{"formula": "rhombohedral TaNbCN", "sg": "R3m, rhombohedral", "case": "neutral niobium vacancy defect, calculated in a cell of 28 atoms", "xc": "DFT (PBEsol)", "density of states N(E) averaged over approximately EF ± 0.4 eV [states/eV per atom]": 0.307}
{"formula": "monoclinic V₂W₂MoC₃N₂", "sg": "Cm, monoclinic", "case": "sulfur substituting for carbon (next to 2 Mo, 1 V and 3 W), dopant: S, 11.1%", "xc": "r2SCAN meta-GGA", "density of states N(E) averaged over approximately EF ± 0.4 eV [states/eV per atom]": 0.187}
{"formula": "WC-type niobium(III) nitride", "case": "neutral hydrogen at an interstitial site, 36-atom simulation cell, -0.8% equibiaxial strain parallel to (0001)", "xc": "vdW-DF-C09", "density of states N(E) averaged over approximately EF ± 0.4 eV [states/eV per atom]": 0.094}
{"formula": "orthorhombic Hf₃Nb₅C₇N", "sg": "Amm2, orthorhombic", "xc": "DFT (PBE)", "density of states N(E) averaged over approximately EF ± 0.4 eV [states/eV per atom]": 0.312}
{"formula": "Ca2InN", "sg": "Cmcm", "xc": "DFT (PBEsol)", "density of states N(E) averaged over approximately EF ± 0.4 eV [states/eV per atom]": 0.276}
{"formula": "WHf2ReSe8", "sg": "Pmm2", "xc": "DFT (PBE)", "density of states N(E) averaged over approximately EF ± 0.4 eV [states/eV per atom]": 0.425}
{"formula": "rhombohedral Ga₅PSb₄", "sg": "R3m, rhombohedral", "xc": "TPSS", "density of states N(E) averaged over approximately EF ± 0.4 eV [states/eV per atom]": 0.050}
{"formula": "orthorhombic HFeSe₂", "sg": "Pnnm, orthorhombic", "case": "magnesium substituting for iron, 12.5% Mg-doped, at a (001) biaxial strain of +0.8% (ordered structure's axes)", "xc": "DFT (PBEsol)", "remark": "doubtful: the average over energy may be far from the value at the Fermi level itself, and can even change the other way", "density of states N(E) averaged over approximately EF ± 0.4 eV [states/eV per atom]": 0.585, "spin polarization near the Fermi level [%]": -20.10}
{"formula": "MoSiC2", "sg": "P3m1", "xc": "DFT (PBEsol)", "density of states N(E) averaged over approximately EF ± 0.4 eV [states/eV per atom]": 0.394}
{"formula": "cubic Na₃AgIn₂", "sg": "Fd3̄m, cubic", "xc": "AM05", "density of states N(E) averaged over approximately EF ± 0.4 eV [states/eV per atom]": 0.349}
{"formula": "Ta₃AlC₂ MAX phase", "case": "gallium substituting for aluminum, 1-in-8 replacement", "xc": "DFT-LDA", "density of states N(E) averaged over approximately EF ± 0.4 eV [states/eV per atom]": 0.200}
{"formula": "tetragonal KCu₄S₃", "sg": "P4/mmm, tetragonal", "case": "phosphorus substituting for sulfur (8-fold site), 1-in-12 replacement", "xc": "vdW-DF-cx", "density of states N(E) averaged over approximately EF ± 0.4 eV [states/eV per atom]": 0.389}
{"formula": "B2 IrAl", "sg": "Pm-3m", "xc": "DFT (PBEsol)", "remark": "doubtful", "density of states N(E) averaged over approximately EF ± 0.4 eV [states/eV per atom]": 0.259}
{"formula": "Ag3Cu3In2", "sg": "Pmm2", "xc": "r2SCAN meta-GGA", "density of states N(E) averaged over approximately EF ± 0.4 eV [states/eV per atom]": 0.258}
{"formula": "orthorhombic Ta₂WMoC₄", "sg": "Amm2, orthorhombic", "case": "neutral tungsten-on-tantalum antisite defect (site 1 of 2), calculated in a cell of 24 atoms", "xc": "r2SCAN meta-GGA", "density of states N(E) averaged over approximately EF ± 0.4 eV [states/eV per atom]": 0.467}
{"formula": "monoclinic CoCdSb₂S₂", "sg": "Pm, monoclinic", "case": "phosphorus substituting for sulfur (next to 2 Cd, 1 Co and 1 Sb), 1-in-8 replacement", "xc": "DFT-LDA", "density of states N(E) averaged over approximately EF ± 0.4 eV [states/eV per atom]": 0.406}
{"formula": "tetragonal Ti₂CuAl", "sg": "P4/mmm, tetragonal", "case": "neutral copper vacancy defect, calculated in a cell of 32 atoms", "xc": "r2SCAN meta-GGA", "density of states N(E) averaged over approximately EF ± 0.4 eV [states/eV per atom]": 0.981}
{"formula": "CaCu5-type GdCo₅", "xc": "PBEsol+U", "remark": "not the ground state", "density of states N(E) averaged over approximately EF ± 0.4 eV [states/eV per atom]": 1.493, "spin polarization near the Fermi level [%]": -64.55, "max. atomic spin moment ms [μB]": 6.768}
{"formula": "Ba2LaCu3O6", "sg": "P4/mmm", "case": "neutral Ba vacancy, 24-atom cell", "xc": "DFT (PBEsol)", "density of states N(E) averaged over approximately EF ± 0.4 eV [states/eV per atom]": 0.514}
{"formula": "monoclinic As₄P", "sg": "Cm, monoclinic", "case": "antimony substituting for arsenic (site 3 of 8), 1-in-24 replacement", "xc": "DFT-LDA", "density of states N(E) averaged over approximately EF ± 0.4 eV [states/eV per atom]": 0.151}
{"formula": "tetragonal tungsten silicide", "case": "germanium substituting for silicon, 1-in-18 replacement", "xc": "r2SCAN meta-GGA", "density of states N(E) averaged over approximately EF ± 0.4 eV [states/eV per atom]": 0.108}
{"formula": "BaSrNb2O6", "sg": "I4/mmm", "case": "Fe substituting for Nb, 1 in 6", "xc": "r2SCAN meta-GGA", "density of states N(E) averaged over approximately EF ± 0.4 eV [states/eV per atom]": 0.221, "spin polarization near the Fermi level [%]": -17.16, "total spin moment per cell [μB]": 4.111, "max. atomic spin moment ms [μB]": 3.593}
{"formula": "tetragonal PtCoAl₄", "sg": "I422, tetragonal", "xc": "r2SCAN meta-GGA", "density of states N(E) averaged over approximately EF ± 0.4 eV [states/eV per atom]": 0.457}
{"formula": "NbWTe4", "sg": "P-6m2", "case": "neutral Te vacancy (next to 3 Nb), 24-atom cell", "xc": "DFT (PBEsol)", "density of states N(E) averaged over approximately EF ± 0.4 eV [states/eV per atom]": 0.271}